[Boltzmann equation in r2SCAN+rVV10] rhombohedral ZnInAsSe (R3m, #160): coherence fraction κ_C/(κ_P + κ_C) at 300 K from r2SCAN BTE calculations = 0.81 %, κ_ph anisotropy ratio (max/min, 300 K, r2SCAN-BTE) = 1.08, lowest principal lattice thermal conductivity at 300 K from the phonon Boltzmann equation with r2SCAN force constants = 9.79 W/mK, mean relative phonon linewidth at 300 K (BTE, r2SCAN) = 1.56 %, average κ_lat (r2SCAN+vdW, 300 K) = 10.1 W/mK
[r2SCAN+rVV10] Sc2AgHg (Fm-3m): average volume per atom = 20.4 Å³ per atom